Crystal	Symmetry	Case	Theory	Remark	Result
monoclinic MoWNb2S8	Pm	substitutional Ta impurity at the Nb site (site 1 of 2), 1-in-4 replacement	GFN1-xTB (tight binding)	-	density of states N(E) averaged over approximately EF ± 0.4 eV 0.606 states/eV per atom
rhombohedral EuCsS2	R-3m	-	PBEsol+SOC	-	net magnetization 1.49 μ_B/atom
rock salt SnTe	Fm-3m	substitutional Cr impurity at the Sn site, 1-in-16 replacement	SCAN	-	calculated HOMO-LUMO energy gap ΔEHL 0.000 eV
rhombohedral Zn2Co3Ge2	R-3m	-	DFT-r2SCAN	-	density of states N(E) averaged over approximately EF ± 0.2 eV 0.631 states/eV per atom
orthorhombic PtLaSi2	Cmcm	neutral Si monovacancy (3-fold site), 32 atoms per supercell	DFT-r2SCAN	-	density of states N(E) averaged over approximately EF ± 0.4 eV 0.357 states/eV per atom
RhAu3Cu4	C2/m	-	N12	-	density of states N(E) averaged over approximately EF ± 0.2 eV 0.338 states/eV per atom
monoclinic ZnNa2GeO4	Pc	neutral O self-interstitial, 32-site supercell, all Δμ = 0 relative to the elemental phases	DFT-r2SCAN	-	E_form 1.52 eV
AmP	Fm-3m	(110) surface, 11.9 Å film	DFT-r2SCAN	-	density of states N(E) averaged over approximately EF ± 0.2 eV 1.359 states/eV per atom; spin polarization near the Fermi level 98.94 %; largest on-site spin moment 6.439 μB
hexagonal Ti3Zr3Ge2Si	P-62m	-	DFT-PBEsol	-	frequency of the lowest Γ-point optical mode (negative values denote imaginary frequencies) 142.8 cm-1
Cu7In6	R-3m	(10-11) surface, 13.3 Å film	DFT-HSE06	doubtful: it includes the strain energy of another functional's geometry	E_surf 0.63 J m-2
Sn4Cd2Te5S	Cmmm	-	DFT-PBEsol	-	V/N 28.9 Å³ per atom
Cd7ZnSe8	Cm	Br substituting for Se (site 1 of 8), 1 in 16	DFT-r2SCAN	-	calculated widest band gap in the vicinity of the Fermi level 0.997 eV; calculated HOMO-LUMO energy gap ΔEHL 0.000 eV
Ag3Zn3In	P63/m	(0001) surface, 7.0 Å film	DFT-HSE06	doubtful	density of states N(E) averaged over approximately EF ± 0.2 eV 0.280 states/eV per atom
tetragonal GaAu5Sr	I-4m2	-	DFT (LDA)	-	density of states N(E) averaged over approximately EF ± 0.2 eV 0.318 states/eV per atom
monoclinic AgKCsSb	P21/m	neutral Sb monovacancy, 32 atoms per supercell	DFT-HSE06	-	calculated widest band gap in the vicinity of the Fermi level 0.899 eV; largest on-site spin moment 0.025 μB
cubic AlCuRhSc	F-43m	(110) face, 10.9 Å thick film	DFT-r2SCAN	-	work function φ 3.95 eV
rhombohedral WMoPbK2O8	R3m	-	DFT-HSE06	-	crystal density 5.133 g/cc; average nearest-neighbor distance ⟨dNN⟩ 1.955 Å; lattice parameter along the a axis 6.097 Å; lattice parameter c 20.90 Å; avg. distance from Mo to its 4 NNs 1.760 Å; avg. distance from W to its 4 NNs 1.781 Å
FrKCl2	R-3m	(11-20) surface, 11.7 Å film	HLE16	-	electron affinity 1.40 eV
CsCl-type CoSi	-	-	DFT (LDA)	-	density of states N(E) averaged over approximately EF ± 0.4 eV 0.812 states/eV per atom; spin polarization near the Fermi level -12.52 %; largest on-site spin moment 0.244 μB
Cs2BeO2	C2/m	(010) surface, 5.9 Å film	MACE-MPA-0 (machine-learned potential)	-	E_surf 0.11 J m-2
BaPtAl2	Cmcm	-	DFT-r2SCAN	-	heat of formation -0.86 eV per atom
K3NO3	I4cm	Sr substituting for K (6-fold site), 4.17% Sr	DFT-r2SCAN	-	lattice parameter along the a axis 7.136 Å; lattice parameter c 10.30 Å; mean distance between the dopant and its 6 nearest neighbours 2.592 Å; relative change in volume per atom -1.282 %
Ta2W5MoN8	P1	-	r2SCAN+SOC	-	density of states N(E) averaged over approximately EF ± 0.4 eV 0.437 states/eV per atom
ScGaAl2O6	P-3m1	(10-10) surface, 10.9 Å film	DFT-PBEsol	-	E_surf 1.27 J m-2
orthorhombic Ga2AuMgBa	Imm2	(100) face, 11.1 Å thick film	DFT-HSE06	-	density of states N(E) averaged over approximately EF ± 0.2 eV 0.547 states/eV per atom
tetragonal Sn2TaBa3O9	P4/mmm	neutral Ta self-interstitial, 30 atoms per supercell	DFT-r2SCAN	-	displacement d_max of the most displaced host atom 1.624 Å
cubic HgMnRb2Cl6	Fm-3m	(100) face, 14.4 Å thick film	DFT-r2SCAN	not the ground state	IP 5.87 eV
LiH2N	-	substitutional Ni impurity at the Li site in a sheet, dopant: Ni, 12.5%	DFT-HSE06	doubtful	electron affinity 1.28 eV
monoclinic PdPtBa4Br2	P2/m	neutral Pd monovacancy, 32 atoms per supercell	DFT-HSE06	-	density of states N(E) averaged over approximately EF ± 0.4 eV 0.499 states/eV per atom
tetragonal Ga3Zn4Ca2Si	P-4m2	substitutional Al impurity at the Zn site (site 3 of 3), 1-in-12 replacement	DFT-r2SCAN	-	density of states N(E) averaged over approximately EF ± 0.4 eV 0.283 states/eV per atom
monoclinic Hf2BiNaO6	C2/m	neutral O monovacancy (2-fold site), 30-site supercell, all Δμ = 0 relative to the elemental phases	optPBE-vdW	doubtful: it includes the strain energy of another functional's geometry	E_form 4.69 eV
Zr5RuCo4	P4/mmm	(101) surface, 9.3 Å film	DFT-r2SCAN	-	work function φ 3.91 eV